{"compound": "reaction TiI₄* + SiH₃* → TiI₃* + SiH₃I* on the Si-terminated C54-TiSi₂(111) surface", "method": "rev-vdW-DF2", "remark": "this method missed its lab check", "E_act vs. separately adsorbed reactants [eV]": 0.47}
{"compound": "FSG dielectric (SiOF) with [F] = 7 at.% (Si₃₆F₈O₆₈)", "system": "one Ar atom, at the bottleneck of one cell, in a ring of 8 Si and 8 O atoms, centered 1.76 Å from the nearest atom of the unperturbed glass, shortest contact Ar–F 2.62 Å", "method": "transition-state theory on r²SCAN+rVV10", "remark": "not checked against measurements; the glass is a bond-switching model; may hold only below about 10^5 Pa; uncertain by an order of magnitude or more; a real film may be far more permeable", "base-10 logarithm of the gas permeability of that cell in mol/(m·s·Pa) at 25 °C in the dilute limit": -30.3}
{"compound": "the gas-phase reaction AlH(CH3)Br → AlH(CH3) + Br", "method": "a collision-limit estimate on CCSD(T)//PBE0-D3(BJ) with Lindemann falloff", "remark": "not checked against measurements", "lg(k_upper / s⁻¹) at 300 °C, 100 Pa of N₂": -23.6}
{"compound": "otherwise H-covered Ge(001)-2×1", "system": "band of the rock of GeH3 bonded to Ge (2 modes per cell) at the reacting site before the step GeH3* → GeH* + H2(g) (at the two atoms of one dimer (Ge-GeH3 and Ge-H)), 2.6 nm² cell", "method": "rev-vdW-DF2", "remark": "not checked against measurements", "surface-normal component of the infrared intensity per cell [km/mol]": 0.8}
{"compound": "Al₂Pt", "space_group": "Fm3̄m", "system": "point defect V_Pt", "method": "r2SCAN meta-GGA", "remark": "this method missed its lab check on diffusion in compounds; a lower path may exist", "migration barrier [eV]": 2.85, "sum of defect formation energy and migration barrier, stoichiometric crystal at 300 °C [eV]": 4.65}
{"compound": "bare Mo(110) surface", "system": "O atom (in C5H13O2Si; bonded to C and Si, and to 2 Mo of the surface) of reacted Si(nPr)(OMe)3 (split into C5H13O2Si (on Mo) and CH3O (on Mo)), adsorbed at an areal density of 0.65/nm²", "method": "r²SCAN ΔSCF on r²SCAN+rVV10 geometries", "remark": "its lab check passed, but had no case like this; other products may be lower", "O 1s core-level binding energy relative to EF (calibrated against one experimental peak) [eV]": 532.85}
{"compound": "SiF(CH₃)₃ on the (0001) surface of ruthenium", "method": "detailed balance with unit sticking on r²SCAN+rVV10//rev-vdW-DF2", "remark": "the same calculation in rev-vdW-DF2 missed its lab check on binding energies", "log10(k_des/s⁻¹) at 200 °C": 9.2, "log10(k_des/s⁻¹) at 300 °C": 10.3, "log10(k_des/s⁻¹) at 400 °C": 11.0}
{"compound": "Ta", "space_group": "Im-3m", "system": "free-standing 1.15 nm thick (111) film, 12 atomic layers, 300 K, current along [10-1]", "method": "PBEsol on rescaled r²SCAN geometries", "remark": "not checked against measurements; functionals differ widely on its moments", "width-normalised Sharvin conductance GSh/W [G₀/nm]": 9.13, "ballistic conductance per unit area [×10¹⁵ S/m²]": 0.622, "bulk-normalized ballistic conductance per area": 0.347, "σ/σ_bulk (same constant τ)": 0.117}